| formula | space group | case | functional | remark | result |
|---|---|---|---|---|---|
| Mg-La-Al compound MgLaAl2 | P4/mmm, No. 123 | - | rev-vdW-DF2 | doubtful | mean carrier speed at the Fermi energy 5.137 10⁵ m/s |
| Ca-Pt-Au compound Ca2PtAu | P4/mmm, No. 123 | - | DFT-r2SCAN | - | mean carrier speed at the Fermi energy 6.941 10⁵ m/s; unscreened plasma energy averaged over polarisation directions 5.770 eV; unscreened plasma energy in the basal plane 5.824 eV; bare c-axis plasma frequency ωp,c 5.659 eV; direction-averaged resistivity scaling figure of merit (ρ0λ) 13.14 10⁻¹⁶ Ω m²; product of resistivity and electron mean free path in the ab plane 12.56 10⁻¹⁶ Ω m² |
| Sr-Ag-La-In compound SrAgLaIn | P4mm, No. 99 | - | optB88-vdW | doubtful | mean carrier speed at the Fermi energy 2.884 10⁵ m/s |
| Ga-Al compound Ga2Al | P4/mmm, No. 123 | - | rev-vdW-DF2 | - | mean carrier speed at the Fermi energy 10.19 10⁵ m/s |
| Pd-In compound Pd3In | Pm-3m, No. 221 | - | vdW-DF2 | doubtful | mean carrier speed at the Fermi energy 3.058 10⁵ m/s |
| Si2Al | P4/mmm, No. 123 | using the Ga2Al cell parameters | WC | doubtful | mean carrier speed at the Fermi energy 10.94 10⁵ m/s |
| Pd-Ag compound PdAg3 | I4/mmm, No. 139 | - | LDA (VWN) | doubtful | mean carrier speed at the Fermi energy 10.10 10⁵ m/s |
| IrSi (iridium silicide) | P4/nmm, No. 129 | - | DFT (LDA) | doubtful | mean carrier speed at the Fermi energy 4.518 10⁵ m/s |
| Sr-Ir-Zn compound Sr2IrZn | R3m, No. 160 | - | MS1 | doubtful | mean carrier speed at the Fermi energy 4.126 10⁵ m/s |
| CuAg3 | Pm-3m | on the lattice of PdAg3 | PBEsol+SOC | doubtful | mean carrier speed at the Fermi energy 9.714 10⁵ m/s |
| In2AgZn | P4mm | - | DFT (LDA) | doubtful | mean carrier speed at the Fermi energy 11.17 10⁵ m/s |
| Sc2TeS | R3m | - | BEEF-vdW | - | mean carrier speed at the Fermi energy 2.674 10⁵ m/s |